Calculated properties

| formula | symmetry | functional | result |
|---|---|---|---|
| La4P3 | R-3m | r2SCAN+rVV10 | cell volume per atom 30.7 Å3/atom |
| ZnCs2SiS4 | Fddd | r2SCAN+rVV10 | electron effective mass along [100] 0.78 m_0; electron effective mass along c 0.82 m_0; electron m* (∥ b) 0.82 m_0 |
| C34H20CaO8 | P-1 | r2SCAN+rVV10 | electron density-of-states effective mass 6.5 m_0; electron effective density of states (Nc) at room temperature 4.1e+20 per cm³; energy of the next conduction band above the lowest one 0.47 eV; hole effective mass mh* 14 m_0; valence band DOS mass 6.7 m_0; VB effective density of states at room temperature 4.4e+20 per cm³ |
| ordered Sr0.5Ca0.5Si | Amm2 | r²SCAN | imaginary part of the interband dielectric function at 3 eV 12; imaginary part of the interband dielectric function at 5 eV 6.4 |